Computed values

formula, theory, remark, length of the breaking C-H bond in the transition state [Å], "rigid-slab imaginary frequency at the first-order saddle point, given as a positive number [1/cm]", net atomic Bader charges summed over the adsorbate in the transition state [e], ZPE correction to the forward barrier [eV]
reaction Ru(EtCp)* → Ru(cyclo[C(CHCH3)CHCHCHCH])* + H* on Ru(0001), rev-vdW-DF2, -, 1.62, 844, -0.06, -0.19
Mo(CH2CHCHCH2)2(a) → Mo(CH2CHCHCH2)(CH2CHCHCH)(a) + H(a) on the Mo(110) facet, rev-vdW-DF2, "the barrier may be far too high, as the path may not begin at the reactant's lowest pose", 1.58, 1104, -1.98, -0.11
cyclo[C(CH)CHCHCHCH]_ads → cyclo[C(C)CHCHCHCH]_ads + H_ads at the rhodium (211) surface, rev-vdW-DF2, -, 1.53, 741, -0.41, -0.11
the reaction cyclo[CH2CH2CH2CH2CH2CH2CH2CH]* → cyclo[CH2CH2CH2CH2CH2CH2CHCH]* + H* on Ir(111), rev-vdW-DF2, -, 1.48, 652, 0.06, -0.07